Q: What does PBEsol give for Cu(Ag) in Ag2ZnIn (#139) (1 in every 16 substituted)?
A: The ΔE_sub is 0.22 eV.

Q: What does GAM give for Nb substituting for Hf (14-fold site) in Hf6CoP2 (P31m) (1 in 18)?
A: The ΔE_sub is 0.00 eV.

Task: estimate the PBEsol result for P(As) in Pa3As4 (#220) (1 in every 16 substituted).
Answer: ΔE_sub -0.38 eV

Q: What does HSE06 give for Ta substituting for Re in Ba2CaReO6 (I4/m) (1 in 4) (remark: doubtful: it includes the strain energy of another functional's geometry)?
A: The ΔE_sub is -5.98 eV.